Calculated properties

Q: What does r2SCAN meta-GGA give for CoCu2Al7 (P4/mnc, tetragonal)?
A: The C11 is 232 GPa, the C12 is 65.1 GPa, the C13 is 77.1 GPa, the C33 is 214 GPa, the C44 is 80.3 GPa and the C66 is 57.8 GPa.

Task: estimate the r2SCAN meta-GGA result for AgAu2Zn4 (R-3m, rhombohedral).
Answer: C11 158 GPa, C12 104 GPa, C13 76.1 GPa, C33 149 GPa, C44 16.2 GPa and C14 -5.2 GPa